Simulation summary

| compound | symmetry | system | method | result |
|---|---|---|---|---|
| Co4As4Te3Se | R3, #146 | - | MACE-MPA-0 (machine-learned potential) | bulk modulus B 112 GPa |
| Rb2VBr5 | I4mm, #107 | -0.8% uniaxial deformation along [001] | r²SCAN | cell length a 7.884 Å; c 9.398 Å; volumetric mass density 3.532 g cm⁻³; average nearest-neighbor distance ⟨d_NN⟩ 2.755 Å; minimum first-shell distance around V 2.345 Å; longest V bond length in the first coordination shell 2.519 Å |
| LiBaTeF | P4/nmm, #129 | - | RS-DDH | computed minimum direct energy gap 3.880 eV |
| LuCr4C4 | I4/m, #87 | - | PBEsol | density of electronic states g(E) within roughly 0.2 eV on either side of the Fermi level 0.793 states/eV per atom |